Computed values

## bare Cu(111) surface, ordered monolayer of the alcohol C18H38O (R-OH → RO* + ½ H2, R = octadecyl), 5.21 × 10¹⁴ molecules/cm², 2 per cell
r2SCAN+rVV10 on rev-vdW-DF2 geometries results
remark: this kind of calculation missed its lab check; such changes were mostly too negative
change in work function on coating: -1.51 eV

## clean (0001) facet of α-phase Al$_{2}$O$_{3}$, ordered monolayer of the phosphonic acid C11H25O4P (R-PO(OH)2 → RPO3H* + H*, R = 11-hydroxyundecyl, H* on a surface anion), 5.11 × 10¹⁴ molecules/cm², 1 per cell
r2SCAN+rVV10 on rev-vdW-DF2 geometries results
remark: this kind of calculation missed its lab check; such changes were mostly too negative; protons moved, so the layer isn't quite the equation's product; includes a rearrangement of the surface
change in work function on coating (the step in the vacuum level, with no band bending): -0.77 eV

## clean ($\bar{1}$11) surface of monoclinic HfO$_{2}$, ordered monolayer of the carboxylic acid C9H18O2 (R-COOH → RCOO* + H*, R = octyl, H* on a surface anion), 4.58 × 10¹⁴ molecules/cm², 2 per cell
r2SCAN+rVV10 on rev-vdW-DF2 geometries results
remark: this kind of calculation missed its lab check; such changes were mostly too negative
change in work function on coating (the step in the vacuum level, with no band bending): -1.54 eV

## bare Mo(110), ordered monolayer of the thiol C4H10S (R-SH → RS* + ½ H2, R = butyl), 3.58 molecules per nm², 1 per cell
r2SCAN+rVV10 on rev-vdW-DF2 geometries results
remark: this kind of calculation missed its lab check; such changes were mostly too negative
change in work function on coating: -1.62 eV

## bare W(110), ordered monolayer of the alkyne C12H5F17 (R-C≡CH → RCC* + ½ H2, R = 1H,1H,2H,2H-perfluorodecyl), 3.54 molecules per nm², 1 per cell
r2SCAN+rVV10 on rev-vdW-DF2 geometries results
remark: this kind of calculation missed its lab check; such changes were mostly too negative
change in work function on coating: 0.47 eV